Compound & Space group & Functional & Result \\
\hline
HfCrAl$_{6}$ & P4/mmm & r2SCAN meta-GGA & bare intraband plasma frequency ħω_p 4.75 eV; lowest of the three principal unscreened plasma energies 4.64 eV; lowest-energy plasmon 16.70 eV; solar absorptivity of the opaque material 39 %; VLT (10 nm film) 17 %; bandwidth of hyperbolic dispersion 0.00 eV \\
MnNb$_{2}$Te$_{6}$ & C2/m & r2SCAN+rVV10 & maximum sphere-projected spin moment 3.50 μB \\
LaScO$_{2}$Te & Cmcm & r2SCAN meta-GGA & Sc quadrupolar coupling magnitude 38.6 MHz; Sc NQR frequency ν$_{NQR}$ (highest line) 8.26 MHz; principal EFG component V$_{zz}$ at the O site -0.23 ×10²¹ V/m²; O quadrupolar asymmetry parameter η$_{Q}$ 0.72; O quadrupolar coupling magnitude 0.141 MHz; O NQR frequency ν$_{NQR}$ (highest line) 0.039 MHz \\
Fe$_{2}$MnGa & I4/mmm & r2SCAN meta-GGA & density of states at the Fermi energy 0.84 per eV per atom \\
CrMnFe2 & P4mm & r2SCAN meta-GGA & average interband ε₂ between 800 and 2500 nm 44 \\
AgV2O6 & C2/c & r2SCAN meta-GGA & avg. spin mag. moment per Ag (own + induced) 0.81 μB \\
Cu$_{6}$Al & R$\bar{3}$ & r2SCAN meta-GGA & volumetric mass density 8.14 g cm⁻³ \\
C$_{5}$H$_{5}$BrClN & Pca2$_{1}$ & r2SCAN+rVV10 shifted to the HSE06 gap & direct absorption onset at α = 1 μm⁻¹ 4.13 eV; computed offset of the absorption onset above the band gap 0.07 eV; direct absorption onset at α = 10 μm⁻¹ 4.32 eV; direct optical absorption coefficient α at λ = 589 nm 0.00 per μm; limiting efficiency of a 0.5-micrometre-thick solar cell based on the direct absorption spectrum 0.0 % \\
Zr$_{2}$IrGe$_{2}$ & C2/m & r2SCAN meta-GGA & mean atomic volume 18 Å³ per atom \\
Ba$_{3}$UVS$_{6}$ & R$\bar{3}$c & r2SCAN+rVV10 & net magnetization 0.0 Bohr magnetons per atom \\
EuPdSbO$_{6}$ & P$\bar{3}$1c & r2SCAN shifted to the HSE06 gap & index of refraction at 589 nm for light polarized perpendicular to the c-axis 2.31; refractive index n in the crystallographic c direction at λ = 589 nm 2.30 \\
Ca$_{3}$MgCu$_{3}$ & Cmcm & r2SCAN meta-GGA & Drude plasma frequency 4.07 eV; root-mean-square Fermi velocity 5.06 ×10⁵ m/s; ρλ 16.5 ×10⁻¹⁶ Ω m²; lowest plasma frequency ω$_{p}$ 2.99 eV; plasma frequency along the direction where it is highest 4.80 eV; product of resistivity and electron mean free path along the most favourable axis 12.3 ×10⁻¹⁶ Ω m² \\
Zr & Fm$\bar{3}$m & r2SCAN meta-GGA & formation energy from the elements 0.1 eV atom⁻¹ \\
YGaAl & C2/m & r2SCAN meta-GGA & elastic shear modulus 58.1 GPa; Young's modulus E 141 GPa; Poisson's ratio ν 0.21; volumetric mass density 5.01 g cm⁻³; inverse volume compressibility 80.9 GPa; elastic anisotropy index Aᵁ 0.40 \\
CaCuN & Cmcm & r2SCAN meta-GGA & energy above hull (E$_{hull}$) 78 meV/atom; cohesive energy (E$_{coh}$) 4.17 eV atom⁻¹; volumetric mass density 3.83 g cm⁻³ \\
La$_{2}$Mg$_{4}$NiRh & Amm2 & r2SCAN meta-GGA & density of states at the Fermi energy 0.64 per eV per atom \\